PBEsol + non-self-consistent spin-orbit coupling on rescaled r2SCAN geometries gives a self-supporting film (orientation (110), thickness 1.4 nm) of Ta in Im-3m (6 monolayers, 300 K, transport along [1-1-1]) (remark: not checked against measurements) a width-normalised ballistic conductance for a chemical potential shift of -0.2 eV of 25.1 G₀/nm, a width-normalised ballistic conductance for a chemical potential shift of -0.1 eV of 23.6 G₀/nm, a width-normalised ballistic conductance for a chemical potential shift of +0.1 eV of 23.5 G₀/nm and a width-normalised ballistic conductance for a chemical potential shift of +0.2 eV of 22.8 G₀/nm.
r²SCAN predicts that a free-standing 1.43 nm thick (0001) film of MoP in P-6m2 (9 atomic layers, both faces Mo-terminated, 300 K, current along [11-20]) (remark: not checked against measurements) has a G_ball/W of 9.47 G₀/nm, a ballistic conductance normalised to cross-sectional area of 0.513 ×10¹⁵ S/m², a bulk-normalized ballistic conductance per area of 0.855 and a conductivity relative to bulk at the same constant relaxation time of 0.535.